Calculated properties

Q: What does LAK on r²SCAN geometries give for an In atom (bonded to 6 O; 3.06 Å from the defect) at interstitial H (charge -1; as H on metal; nearest metals Zn at 1.6 Å, In at 1.9 Å, Zn at 2.9 Å, In at 3.1 Å and Ga at 3.2 Å) in a-InGaZnO4 (cooling rate 270 K/ps) (remark: such values missed their lab check, which had only other elements; a learned potential made the glass; usually not the lowest form at this charge)?
A: The ¹¹⁵In C_Q is -140 MHz.